Simulation summary

1. NaGeBiTe<sub>3</sub> (space group P3m1), uniaxially strained by +2% along [0001], zero transverse strain: HSE06 hybrid DFT average nearest-neighbour interatomic distance 3.079 Å, shortest Ge–neighbor distance in the first coordination shell 2.904 Å, longest Ge–X distance (X = first-shell neighbor) 3.223 Å
2. 36H-SiC, +1% biaxial (0001) strain at constant perpendicular cell length: GGA-PBEsol average nearest-neighbour interatomic distance 1.895 Å, shortest Si–neighbor distance in the first coordination shell 1.893 Å, longest Si–X distance (X = first-shell neighbor) 1.902 Å
3. Lu<sub>5</sub>CSe<sub>4</sub> (space group I4), fixed La<sub>5</sub>CSe<sub>4</sub> cell: r2SCAN meta-GGA average nearest-neighbour interatomic distance 2.631 Å, mean Lu-site bond distance (CN = 6) 2.998 Å
4. Mn<sub>7</sub>Fe<sub>2</sub>O<sub>6</sub> (space group C2/m), fixed Mn<sub>7</sub>Ga<sub>2</sub>O<sub>6</sub> cell: r2SCAN meta-GGA average nearest-neighbour interatomic distance 2.037 Å, mean Fe-site bond distance (CN = 10) 2.754 Å
5. FeCo<sub>3</sub>Pd (space group P-1), uniaxially strained by +1.5% along [010], zero transverse strain: GGA-PBEsol average nearest-neighbour interatomic distance 2.466 Å, shortest Fe–neighbor distance in the first coordination shell 2.437 Å, longest Fe–X distance (X = first-shell neighbor) 2.674 Å
6. monoclinic CdN3VZn (space group Cm), at the lattice parameters of ZnCdTaN3: r2SCAN meta-GGA average nearest-neighbour interatomic distance 1.944 Å, mean V-site bond distance (CN = 4) 1.856 Å
7. RuIr<sub>3</sub>Co<sub>4</sub> (space group C2/m), spiral magnetic structure, 120° turn angle: GGA-PBEsol average nearest-neighbour interatomic distance 2.550 Å
8. Co<sub>2</sub>Si<sub>3</sub> (space group P-3m1), fixed Co<sub>2</sub>Al<sub>3</sub> cell: r2SCAN meta-GGA average nearest-neighbour interatomic distance 2.379 Å, mean first-shell distance at the Si site 2.592 Å
9. C<sub>12</sub>H<sub>12</sub>N<sub>2</sub>Te<sub>2</sub> (space group P-1), uniaxially strained by +3% along [001], zero transverse strain: r2SCAN+D3(BJ) average nearest-neighbour interatomic distance 1.218 Å, shortest N–neighbor distance in the first coordination shell 1.333 Å, longest N–X distance (X = first-shell neighbor) 1.339 Å
10. Sc<sub>3</sub>Y<sub>2</sub>Ga<sub>2</sub>N<sub>7</sub> (space group R3m), +2.4% biaxial (0001) strain at constant perpendicular cell length: r2SCAN meta-GGA average nearest-neighbour interatomic distance 2.290 Å, shortest Y–neighbor distance in the first coordination shell 2.380 Å, longest Y–X distance (X = first-shell neighbor) 2.409 Å
11. TiNi2 (space group Immm), on the lattice of VNi2: GGA-PBEsol average nearest-neighbour interatomic distance 2.464 Å, mean Ti-site bond distance (CN = 12) 2.501 Å
12. BaLaPd2P2 (space group P-3m1), -3.6% biaxial strain in the (0001) plane, other dimensions held: r2SCAN meta-GGA average nearest-neighbour interatomic distance 2.638 Å, shortest Ba–neighbor distance in the first coordination shell 3.287 Å, longest Ba–X distance (X = first-shell neighbor) 3.357 Å